DFT results

HSE06 on r2SCAN geometries predicts that an O atom (neighbours Ga at 1.92 Å (which has 4 O), Ga at 1.95 Å (4 O), Zn at 2.03 Å (4 O), Zn at 2.10 Å (4 O); 3.13 Å from the defect) at an O vacancy (charge +1; the missing O was bonded to 2 Ga and 1 Zn; nearest metals Ga at 1.8 Å, Zn at 2.0 Å, Ga at 2.7 Å, Ga at 3.5 Å and Ga at 3.6 Å) in amorphous Ga-Zn oxide (Ga:Zn = 1:1) (remark: a learned potential made the glass; this form is never the stable one in HSE06) has a s-orbital spin population in the atom's PAW sphere of 0.004 electrons and a p-projected spin density integrated over the atomic PAW sphere of 0.044 electrons.

B2GP-PLYP-D3(BJ)//ωB97X-D3(BJ) gives the gas-phase dissociative ionization e⁻ + SiH(NiPr2) → Si(NiPr2) + H⁺ + 2 e⁻ (remark: not checked against measurements) a thermodynamic threshold energy at 0 K of 16.71 eV.

optB88-vdW//r2SCAN+rVV10 gives the reaction RuCp2 → C10H9Ru* + H* (by C-H scission, on the surface's metal atoms; RuCp2 = bis(cyclopentadienyl)ruthenium) at a full inhibitor layer of pyridine (bound by pyridine → C5H4N* + ½ H2; 4.5 per nm²), less one molecule per cell, on bare TiN(100) surface (in-plane cell area 1.78 nm²) (remark: not checked against measurements; a higher saddle may lie on the way; from a constrained structure, not a true saddle; other bonds change too; the inhibitors move aside, over an unknown barrier) a transition-state energy referenced to the reactants at infinite separation of 2.73 eV, an activation barrier from the adsorbed state of 3.45 eV and a shift of the transition-state energy by the inhibitor, inhibited less uninhibited surface, each at its best site of 2.06 eV.

PBE0-D3(BJ)//ωB97X-D3(BJ) predicts that the Br-loss channel forming GeBrI⁻ in DEA to gaseous GeBr2I (remark: not checked against measurements) has a thermodynamic threshold energy at 0 K of -0.08 eV.

detailed balance with unit sticking on optB88-vdW//rev-vdW-DF2 gives the SiHF3/TiSi2(021) adsorption system (C49 phase, Si outermost layer, axes ordered a < c < b) (remark: the same calculation in rev-vdW-DF2 missed its lab check on binding energies) a lg(k_des/s⁻¹) at T = 200 °C of 12.7, a lg(k_des/s⁻¹) at T = 300 °C of 13.0 and a lg(k_des/s⁻¹) at T = 400 °C of 13.2.

DFT (r2SCAN) predicts that an O atom (bonded to 1 In, 1 Ga and 1 Zn; 3.86 Å from the defect) at an O vacancy holding one H (charge -1; as H on metal; the missing O was bonded to 2 In, 1 Ga and 1 Zn; nearest metals Ga at 1.7 Å, Zn at 2.6 Å, In at 2.6 Å, In at 3.0 Å and Zn at 3.4 Å) in InGaZnO4 (amorphous, low density, 4.75 g/cm³) (remark: not checked against measurements; a learned potential made the glass; it may ionize in a larger cell; metals trap two of the electrons, and in HSE06 such forms are almost never as stable as charge +1; includes a lasting rearrangement of the glass; without the cell's charged background, about 0.2 eV higher per unit of positive charge; with the core hole its sign may differ) has an initial-state contribution to the O 1s binding energy shift from the average over O atoms in the defect-free film of -0.32 eV and an O 1s binding energy shift in the initial-state approximation, relative to the same atom without the defect of -0.41 eV.

RPBE//rev-vdW-DF2 gives CH on Mo(111) (slab cell with a surface area of 1.2 nm²) (remark: at best metastable in rev-vdW-DF2; lies above a mixture of thinner and denser layers in rev-vdW-DF2) a mean formation energy per adsorbate at 6.7 per nm², against CH4(g) and H2(g) of 0.99 eV.

RPBE//r2SCAN+rVV10 predicts that the reaction Cu* + en(g) → Cu(en)* (en = ethylenediamine) at a top Cu atom (originally bonded to 4 Cl) on CuCl2 surface with (001) orientation (1.67 nm² slab cell) (remark: not checked against measurements; a lower magnetic state may exist; its electronic state is in doubt) has an energy change on ligand uptake of -0.22 eV.

RPBE predicts that an isolated Ni atom on Ru(0001) precovered with 1 ML of fcc-site H (remark: the same calculation in r2SCAN+rVV10 missed its lab check on metal adatoms) has an adatom binding energy relative to the free atom (negative = bound) of -2.833 eV.

DFT (PBEsol) predicts that the band of the bend of SiH bonded to three Si (mixed with the twist of SiH2 bonded to C and Si; 5 modes per cell) at the reacting site before the step SiH2CH3* → SiH* + CH4(g) (at two bonded surface atoms (Si-SiH2CH3 and Si-H)) on otherwise H-saturated Si(110) surface (1.3 nm² per periodic cell) (remark: not checked against measurements; rough, from few k-points) has an infrared band strength per cell, summed over the two in-plane axes of 1000 km/mol.

B3LYP-D4/C-PCM with no outer waters predicts that [MoO2(C4H4O6)(OH)(H2O)]⁻ in aqueous solution (distorted octahedral, singlet, ligand bound by 1 alcohol O and 1 carboxyl O, protonated at alcohol O and carboxyl O; ligand, in any protonation state: L-tartrate) has a harmonic frequency of the highest-energy normal mode of 3806 cm-1.

optB88-vdW//r2SCAN+rVV10 gives an inhibitor layer of CF3COOH (bound by CF3COOH → C2OF3* + O* + ½ H2) on bare W(110) (1.48 nm² cell) (remark: r2SCAN+rVV10 missed its lab check on layers' densities and losses; the first product reacted further) a coverage at saturation, defined by site exhaustion or by further molecules gaining over 2.0 eV less than the first of 3.4 molecules per nm².

transition-state theory on r2SCAN+rVV10 gives the reaction C11H19O2* + H2 → Hthd + H* at a full inhibitor layer of 2,2,6,6-tetramethyl-3,5-heptanedione (enol) (bound by Hthd + NH2* → C11H19O2* + NH3; 1.7 per nm²) on a-Si3N4 with 4.3 NH2/nm² and 4.3 NH/nm² (10 Pa gas pressure, 1.16 nm² cell) (remark: this method missed its lab check on layers' densities and losses; crowded by its periodic images; its edge-sharing tetrahedra may be unusually reactive; one patch of a glass that a learned potential made; the slab has a lower form) a common logarithm of the rate coefficient for the reverse process (per second) at 250 °C of -2.3 and a log10 of the reactive sticking coefficient at 250 °C of -22.4.

HISS gives H interstitial in amorphous In-Ga-Zn-O (In:Ga:Zn = 3:1:2) (N = 168 atoms, sample 4, E_F − E_CBM = 0, with respect to ½H2) (remark: a learned potential made the glass; not checked against measurements; includes a lasting rearrangement of the glass) an energy of formation at the most favourable site as a hydroxyl group with two neighbouring trapped electrons (charge -1) of -0.30 eV.

ωB97M-V/C-PCM//B3LYP-D4 gives the aqueous reaction CH3C(O)OOH + GeF2(SiH3)2 → CH3COOH + GeF2(SiH3)(OSiH3) (undissociated molecules at 1 mol/L in pure water, no explicit solvent) (remark: checked against only a few measurements) a reaction free energy at 25 °C of -452.3 kJ mol⁻¹.

rev-vdW-DF2 gives Se/2H-WSe2 (adatom on a free-standing monolayer, ε_xx = ε_yy = +4%) (remark: not checked against measurements) a binding energy of the free neutral atom to the sheet (positive if bound) of 1.44 eV.